First-principles data

Crystal; Symmetry; Case; Theory; Remark; Result
Co3Si; P63/mmc; -; PBEsol; -; density of states within about 0.4 eV of the Fermi level 1.347 states/eV per atom
Ni2PtAgCu4; Pmm2; -; PBEsol; -; energy of formation 0.02 eV per atom
Bi2STeCl2; P3m1; I substituting for Cl (site 1 of 2), 1 in 8; LDA; doubtful: it includes the strain energy of another functional's geometry; substitution energy 0.55 eV
Y₅Ir₄Ni; P4/mmm; -; r2SCAN; -; "lattice constant a 3.359 Å; lattice constant c 17.54 Å; density 10.67 g/cm³; mean distance to the nearest neighbour 2.945 Å; shortest distance between two atoms 2.932 Å"
(112̄0)-oriented Sc₂PBi surface; R3̄m; 3.8 Å film; r2SCAN; -; "mean distance to the nearest neighbour 2.599 Å; distance between the film's outermost nuclei 3.013 Å; shortest distance between two atoms 2.498 Å"
KBaBi; -; (11-20) film, about 12 Å thick, with Au for the outermost K; PBEsol; -; work function 3.10 eV
(101̄1)-oriented MnSn surface; P6/mmm; 7.4 Å film; PBEsol; -; surface energy 1.62 J/m²
Mg3Zr4; P63/m; Al substituting for Mg, 1 in 12; TM; -; density of states within about 0.4 eV of the Fermi level 0.839 states/eV per atom